In4NP2Sb [P3m1] | PBEsol | density of states within about 0.2 eV of the Fermi level: 0.139 states/eV per atom
tetragonal Ti$_{4}$O$_{5}$ [I4/m], +2% biaxial strain in the (001) plane | BLYP | density of states within about 0.2 eV of the Fermi level: 0.530 states/eV per atom
tetragonal Au$_{3}$Mg$_{4}$ [I4/mmm], +3.6% biaxial strain in the (110) plane, other dimensions held | r2SCAN | density of states within about 0.2 eV of the Fermi level: 0.307 states/eV per atom | energy relative to the unstrained cell: 23.91 meV/atom | mean in-plane stress, positive in tension: 5.158 GPa
monoclinic Hf$_{2}$PtSi$_{2}$ [C2/m] | HSE06 | density of states within about 0.2 eV of the Fermi level: 0.317 states/eV per atom